Computed values

| compound | symmetry | method | remark | formation energy referenced to the R3̄m phases of HgCoS₂ and CuCoS₂ [meV per atom] |
|---|---|---|---|---|
| CuHg3Co4S8 | R-3m | HSE06 | doubtful: it includes the strain energy of another functional's geometry | 37.17 |